DFT results

YGa₂N₃ (yttrium gallium nitride) in P3m1 | LDA | conduction-band effective mass: 0.17 m₀
Ge₇Si₃ in Imm2 | r²SCAN | conduction-band effective mass: 0.26 m₀
Cd₆S₃Se₂Te in Cm, [001] axis strained uniaxially by -0.5% | PBE+D4 | conduction-band effective mass: 0.09 m₀
GeSiN2O in Cm, -2.25% biaxial strain in the (100) plane | r²SCAN | conduction-band effective mass: 0.42 m₀
ScGaAl₂S₆ (scandium gallium aluminum sulfide) in R3 | r²SCAN | conduction-band effective mass: 0.53 m₀
SiO₂ (silicon(IV) oxide) in C2 | r²SCAN | conduction-band effective mass: 0.58 m₀ [measured: SiO2 (amorphous): electron mass = 0.5 m_e (film, tunnelling effective mass, thermally grown thin oxide, Fowler-Nordheim tunnelling)]
Cd₂GeSiN₄ in Pc, constrained to the Cd₂SnSiN₄ lattice | PBE | conduction-band effective mass: 0.15 m₀
Mo₃S₅Te, ultrathin sheet, +2% equibiaxial in-plane strain | PBEsol | conduction-band effective mass: 0.43 m₀
GeSi₄C₅ in Cm | PBE+D3(BJ) (remark: doubtful) | conduction-band effective mass: 0.30 m₀
NaCuS (sodium copper sulfide) in P4/nmm | r²SCAN | conduction-band effective mass: 0.18 m₀
InAl₃O₆ (indium aluminum oxide) in Cm, ε_biax = +0.5% in the (001) plane | PBE | conduction-band effective mass: 0.33 m₀
HfPtS₂Se₂ in P3m1 | r2SCAN+D3(BJ) (remark: doubtful: the result may have an error that comes from the set-up or the analysis) | conduction-band effective mass: 0.57 m₀
cubic perovskite potassium metaniobate, constrained to the RbNbO₃ lattice | r²SCAN (remark: doubtful) | conduction-band effective mass: 0.43 m₀
Mg6CdZnO8 in P4/mmm, +2% uniaxial strain along [001] | PBE | conduction-band effective mass: 0.27 m₀
Sr₂HfZrO₆ (strontium hafnium zirconium oxide) in Fm3̄m | PBE | conduction-band effective mass: 0.50 m₀
NiSnNb₂O₈ (nickel tin niobium oxide) in C2/m, +1% (001) biaxial strain, out-of-plane dimension fixed | PBE+U | conduction-band effective mass: 1.71 m₀
CsLiTa₂O₆ (cesium lithium tantalum oxide) in R3m | PBE (remark: doubtful: the k-points may have missed a band edge, or a crossing of bands) | conduction-band effective mass: 1.01 m₀
Li₄SrSe₂I₂ in P4/mmm, [110] axis strained uniaxially by +2% | PBEsol | conduction-band effective mass: 0.56 m₀
Cu₂InGaO₄ (copper indium gallium oxide) in P3̄m1 | WC | conduction-band effective mass: 0.47 m₀
Nowotny–Juza lithium zinc phosphide, +2% (001) biaxial strain, out-of-plane dimension fixed | mBJ (remark: doubtful: the result may have an error that comes from the set-up or the analysis) | conduction-band effective mass: 0.35 m₀
WMo₃Te₈ (tungsten molybdenum telluride) in Imm2 | r2SCAN+rVV10 (remark: doubtful) | conduction-band effective mass: 0.55 m₀
Zn₃Te₂S in Cmc2₁ | mBJ | conduction-band effective mass: 0.19 m₀
Mg₃Zn₅S₈ (magnesium zinc sulfide) in Pm, ε_biax = +2% in the (100) plane | r²SCAN | conduction-band effective mass: 0.22 m₀
LaYAl₂O₆ (lanthanum yttrium aluminum oxide) in R32, ε_biax = -1% in the (0001) plane | LAK | conduction-band effective mass: 1.08 m₀